Calculated properties

hurlbutite (CaBe2(PO4)2) by DFT (PBEsol) => position of the Ce³⁺ 5d level after relaxation 3.84 eV
monoclinic CaP2SO9 (P2_1) by DFT (PBEsol) => position of the Ce³⁺ 5d level after relaxation 4.06 eV